compound; space group; system; method; remark; result
Sc3Hf2ZrN6; C2/m, No. 12; neutral Sc-site vacancy (V(Sc)) (site 1 of 2), 36-atom host supercell; r²SCAN; -; DOS within ~0.4 eV of E_F 0.198 states/eV per atom
hcp Fe; P63/mmc; Cr substituting for Fe, 1 in 36; v2-sregTM; doubtful; "DOS within ~0.4 eV of E_F 0.982 states/eV per atom; spin polarization near E_F 0.39 %; maximum local spin moment 1.948 Bohr magnetons"
Ti4VAl2C3; R3m, No. 160; neutral Ti-site vacancy (v(Ti)) (site 3 of 4), 40-atom host supercell; GGA-PBEsol; -; DOS within ~0.4 eV of E_F 0.410 states/eV per atom
Zr3TiNb3N8; R-3m, No. 166; -; r²SCAN; -; DOS within ~0.4 eV of E_F 0.354 states/eV per atom